r²SCAN+rVV10 gives the reaction GeH4(g) + Cl* → H* + GeH3Cl(g) (exchange with a surface group; the two bonds swap partners) at a surface Ge atom next to Ge on chlorine-terminated Si(001)-2×1 surface (2.36 nm² cell) a new H-Ge bond length in the product of 1.53 angstrom.